When the (010) surface plane of CdSnO3 (P21/m, #11) (film thickness 9.8 Å) is calculated with HSE06 hybrid DFT, the electron affinity is 4.49 eV.
When the (110) surface plane of Zn2SeTe (I-42d, #122) (film thickness 18.6 Å) is calculated with r2SCAN meta-GGA, the electron affinity is 3.62 eV.
We ran r2SCAN+rVV10 on the (100) surface of Cu2GeSSe2 (Cmc21) (5.8 Å film) and found that its electron affinity is 4.33 eV.
When the (010) surface plane of InGa2Al2Sb5 (Cm, #8) (film thickness 8.8 Å) is calculated with HISS, the electron affinity is 3.84 eV.
When the (110) surface plane of In2GeS (I-42d, #122) (film thickness 4.2 Å) is calculated with TASK, the electron affinity is 2.87 eV.
We ran HSE03 on the (100) surface plane of MgZn2Se3 (I-4m2, #119) (film thickness 6.1 Å) and found that its electron affinity is 3.39 eV.
We ran DFT (PBEsol) on a (11-20) film of CuIrS2 (about 14 Å thick (on the ordered crystal's own axes)) and found that its electron affinity is 5.02 eV.
When the (100) surface plane of Na2AgCl3 (I4/mmm, #139) (film thickness 7.8 Å) is calculated with N12-SX, the electron affinity is 2.23 eV.
When the (100) surface of CdZnSSe (Pmn21) (6.1 Å film) is calculated with r2SCAN+D4, the electron affinity is 3.66 eV.
We ran r2SCAN+D4+SOC on the (010) surface plane of HgZn2SSe2 (Cm, #8) (film thickness 6.0 Å) and found that its electron affinity is 4.00 eV.
When the (010) surface plane of ScAgSe2 (P212121, #19) (film thickness 9.8 Å) is calculated with r2SCAN meta-GGA, the electron affinity is 4.31 eV.
When the (110) surface plane of SrScAgSSe2 (Cmcm, #63) (film thickness 7.7 Å) is calculated with HISS, the electron affinity is 2.59 eV.
When Sn_Zr (q = 0) in a sheet of ZrSnS4 (36-site supercell) is calculated with r2SCAN meta-GGA, the electron affinity is 5.54 eV.
We ran HISS on the (100) surface plane of InAlSe2 (P-1, #2) (film thickness 14.8 Å) and found that its electron affinity is 3.75 eV.
We ran DFT-LDA on the (010) surface plane of Ag2CdGeSe3Te (Cm, #8) (film thickness 16.8 Å) and found that its electron affinity is 5.13 eV.
When the (11-20) surface plane of SrHOI (P63mc, #186) (film thickness 10.5 Å) is calculated with HISS, the electron affinity is 1.64 eV.
We ran HSEsol on the (11-20) surface plane of CsGeSbBr6 (P312, #149) (film thickness 10.8 Å) and found that its electron affinity is 3.63 eV.
We ran HSE06 hybrid DFT on the (100) surface of SrCaTi2O6 (I-42m) (5.4 Å film) and found that its electron affinity is 1.80 eV.
We ran r2SCAN meta-GGA on the (001) surface plane of SiSn (P4322, #95) (4.5 Å layer with hydrogen surface passivation) and found that its electron affinity is 3.08 eV.
We ran DFT (PBEsol) on the (100) surface of CdZn4S5 (Imm2) (3.8 Å film) and found that its electron affinity is 3.44 eV.
When the (0001) surface of Mg3BN3 (P63/m) (8.9 Å film) is calculated with WC, the electron affinity is 2.90 eV.
We ran r2SCAN meta-GGA on the (001) surface plane of scheelite-type ScVO4 (film thickness 13.2 Å) and found that its electron affinity is 5.34 eV.
When the (100) surface plane of Cd3Hg2S3Se2 (C2, #5) (film thickness 18.8 Å) is calculated with DFT (PBEsol), the electron affinity is 5.27 eV.
We ran rMS-RPBEl on the (10-11) surface of Hf2CN4 (P-3m1) (14.2 Å film) and found that its electron affinity is 2.61 eV.